Task: estimate the rev-vdW-DF2//r2SCAN+rVV10 result for the reaction N-H* + HfCl4 → N-HfCl3* + HCl (first ligand exchange) on Si(100) (2×1) dimer surface, one NH2 and one H per dimer, NH2 on the same-side atom of successive dimers (1.18 nm² slab cell) (remark: not checked against measurements).
Answer: binding energy before reaction (negative if bound) -1.58 eV, reaction energy with both reactants and products at infinite separation 0.47 eV, overall reaction energy at the best site found, separated reactants to separated products 0.01 eV, ΔE_rxn from the separated reactants to the adsorbed products, prior to desorption -0.65 eV and E_des (product) 1.12 eV

Q: What does RPBE//r2SCAN+rVV10 give for the etch step (*O)Si(CH3)3 + H2O(g) → *OH + Si(CH3)3(OH)(g) (H2O breaking the last Si-O back bond) on α-cristobalite SiO2(101) surface with 2.4 trimethylsiloxy groups/nm² and 2.4 OH/nm² (lateral cell area of 1.63 nm²) (remark: not checked against measurements)?
A: The initial-state adsorption energy E_ads (negative values indicate binding) is -0.36 eV, the energy of the separated products relative to the separated reactants is -1.03 eV, the ΔE_rxn (separated reactants → adsorbed products, before desorption) is -1.01 eV and the reaction energy of the product desorption step is -0.01 eV.